DFT results

corundum-type dititanium trioxide [R3̄c], Si substitutional on O, substitution level 1/24 by r2SCAN => energy of substitution 9.4 eV